[PET-OMat-S+D3(BJ) (machine-learned potential)] TlGaTe2, sheet, +1.5% uniaxial strain in its plane, at right angles to a shortest lattice vector, other dimensions held: E(ε) − E(0) = 1.192 meV atom⁻¹, 2D uniaxial stress σ (positive in tension) = 0.639 N/m
[PBEsol] Hf₄Co₇Ge₆ [Im-3m, #229], +2.4% biaxial strain in the (110) plane: E(ε) − E(0) = 18.34 meV atom⁻¹, half-trace of the in-plane stress tensor (compression negative) = 8.577 GPa